Computed values

Crystal, Case, Method, Adatom-side work function [eV]
single aluminum atom on free-standing graphene with a triple vacancy, "where it lands, in a periodic sheet of 69 atoms", r²SCAN+rVV10, 4.41